{"formula": "NH4BAsO4F", "sg": "Cc", "xc": "r2SCAN+rVV10", "vib. entropy (50 K) [J/(mol K)]": 10}
{"formula": "CuN2O6", "sg": "P-1", "xc": "r2SCAN+rVV10", "vib. entropy (50 K) [J/(mol K)]": 11.7}
{"formula": "BaB2S3O13", "sg": "Pnma", "xc": "DFT-r2SCAN", "vib. entropy (50 K) [J/(mol K)]": 27}
{"formula": "MnCoP2O7", "sg": "P1", "xc": "r2SCAN+U", "vib. entropy (50 K) [J/(mol K)]": 11}
{"formula": "Ti2Y2O5S2", "sg": "I4/mmm", "xc": "DFT-r2SCAN", "vib. entropy (50 K) [J/(mol K)]": 10}